Calculated properties

According to PBEsol+DMFT at 600 K, Nb₁₂Li₇O₂₄ (space group P1̄) has a percentage of magnetic-ion-derived states at the poorer edge of the DMFT gap E_g, reported as 0 if E_g is zero or set by a wide band of 0.00 %.